Simulation summary

We ran evGW0@r²SCAN on cubic Cs2 F6 In1 Na1 [Fm-3m] and found that its calculated direct gap Eg,dir is 9.855 eV.

When Sn4S2SeTe [R3m] is calculated with HSE06, the calculated direct gap Eg,dir is 0.360 eV.

We ran GGA-PBEsol on SnSiGeO6 [P1] (+2.4% biaxial strain in the (010) plane) and found that its calculated direct gap Eg,dir is 3.015 eV.

We ran GGA-PBEsol on rhombohedral At3 P1 [R-3] and found that its calculated direct gap Eg,dir is 1.326 eV.

When trigonal S5 Te1 Zr3 [P31m] is calculated with r²SCAN+D3(BJ), the calculated direct gap Eg,dir is 1.312 eV.

We ran r²SCAN on tetragonal O6 Pb2 Sc1 Ta1 [I4/m] and found that its calculated direct gap Eg,dir is 2.907 eV.

When triclinic C5H12Cl2N4OZn [P-1] (at 3 GPa) is calculated with optB88-vdW+U, the calculated direct gap Eg,dir is 4.279 eV.

When triclinic C4H4I2 [P-1] is calculated with HSE06+D3, the calculated direct gap Eg,dir is 3.896 eV.

When monoclinic Hg2 S1 Se3 Zn2 [Pm] is calculated with HSE06, the calculated direct gap Eg,dir is 1.044 eV and the median optical transition energy E_med is 5.713 eV.

We ran HSE06 on antifluorite dimagnesium carbide (-0.75% biaxial strain in the (001) plane) and found that its calculated direct gap Eg,dir is 2.457 eV, its harmonic mean of the directional hole effective masses is 0.634 m0, its energy relative to the unstrained structure is 1.432 meV/atom and its mean in-plane normal stress in the tension-positive convention is -2.359 GPa.

We ran r²SCAN on triclinic Na1 O12 Sb1 V4 [P-1] (+2% biaxial strain in the (001) plane) and found that its calculated direct gap Eg,dir is 1.698 eV.

We ran HSEsol on triclinic C8H6N2O2S4 [P-1] (at 1.5 GPa) and found that its calculated direct gap Eg,dir is 1.770 eV and its harmonic mean of the directional hole effective masses is 0.648 m0.